{"compound": "Mg-doped wurtzite ZnO with Mg on 41.7% of cation sites", "system": "stress-free, one quasi-random Zn28Mg20O48 cell", "method": "r2SCAN+rVV10", "density ρ [g/cc]": 4.555, "effective frequency of polar phonons polarised perpendicular to c [cm^-1]": 452, "effective polar phonon frequency for E ∥ c [cm^-1]": 414}
{"compound": "solid Ga(C5H10NOS)3 (C5H10NOS has SMILES CCN(CC)C(=O)[S-])", "system": "molecular crystal, space group P-1, 2 formula units per primitive cell, hypothetical packing copied from the In analogue", "method": "rev-vdW-DF2", "mass density [g/cc]": 1.452}
{"compound": "monoclinic HfO2, space group P21/c, doped with aluminum (6.25% of cation sites) and containing 1.56% compensating oxygen vacancies", "system": "clamped to the polar phase's (001) plane at -2% biaxial strain, in its own lowest orientation, one quasi-random Hf30Al2O63 cell", "method": "r2SCAN+rVV10", "density ρ [g/cc]": 10.079, "effective polar phonon frequency [cm^-1]": 351}
{"compound": "wurtzite AlN with 25% Be and 25% Hf on the cation sublattice", "system": "stress-free, one quasi-random Al24Be12Hf12N48 cell", "method": "r2SCAN+rVV10", "density ρ [g/cc]": 5.726, "effective frequency of polar phonons polarised perpendicular to c [cm^-1]": 552, "effective polar phonon frequency for E ∥ c [cm^-1]": 402}
{"compound": "orthorhombic TiSi2", "space_group": "No. 63", "system": "random vacancies on the Ti sublattice, 6.1 per 100 lattice sites, or 18% of the Ti sites", "method": "PBEsol", "density ρ [g/cc]": 3.89, "relative volume difference from the pristine crystal with the same number of sites (uncertain by 0.5 percentage points or more) [%]": -2.7}
{"compound": "Zn-doped polar orthorhombic ZrO2 (Pca2₁) with Zn on 3.12% of cation sites and charge-compensating vacancies on 1.56% of O sites", "system": "(001) film at 0% biaxial strain, one quasi-random Zr31ZnO63 cell", "method": "r2SCAN+rVV10", "density ρ [g/cc]": 5.969, "effective polar phonon frequency [cm^-1]": 302}
{"compound": "Mg-doped polar orthorhombic Hf0.5Zr0.5O2 (Pca2₁) with Mg on 3.12% of cation sites and charge-compensating vacancies on 1.56% of O sites", "system": "(001) film at +2% biaxial strain, one quasi-random Zr16Hf15MgO63 cell", "method": "r2SCAN+rVV10", "density ρ [g/cc]": 7.782, "effective polar phonon frequency [cm^-1]": 285}
{"compound": "N-doped tetragonal (P42/nmc) ZrO2 with N on 3.12% of anion sites and charge-compensating O vacancies on 1.56% of O sites", "system": "stress-free, Zr32O61N2 cell", "method": "r2SCAN+rVV10", "density ρ [g/cc]": 6.075, "effective polar phonon frequency [cm^-1]": 223}